First-principles data

MnIr3O8 (R-3m), -1% uniaxial strain along [11-20] by HSE06 (remark: doubtful: the cells may be in different spin or electronic states, so their differences needn't come from the stated change) => largest local magnetic moment (spin contribution) 3.265 μ_B
Nb2Ta4C3 (P3m1) by HSE06 (remark: without LO-TO splitting) => highest-frequency Γ mode without LO–TO splitting 672 cm-1